DFT results

CsPbI3 (space group P4/mbm); PBE0@PBE; calculated bandgap energy 2.82 eV
L12 PtFe₃; r2SCAN; calculated bandgap energy 0.00 eV